| Compound | Space group | Case | Method | Remark | Result |
|---|---|---|---|---|---|
| 2H-aluminium nitride | - | native nitrogen interstitial, M_tot = 1 μ_B at q = +2, M_tot = 2 μ_B at q = +1 | HSE06 | such barriers missed their lab check, and real ones can be far lower | classical activation energy for hole capture at charge +1, from the CC diagram 0.08 eV; hole capture barrier from Marcus theory (initial charge state +1) 0.11 eV |
| α-Al2O3 | R-3c | N on O's site, net spin 1 μB at charge 0 and 0 μB at charge -1 | r2SCAN | such barriers missed their lab check, and real ones can be far lower | classical electron capture barrier at charge 0 from the configuration coordinate diagram 2.07 eV; non-radiative electron-capture barrier by Marcus theory, starting from charge state 0 2.15 eV; hole capture barrier from Marcus theory (initial charge state -1) 0.11 eV |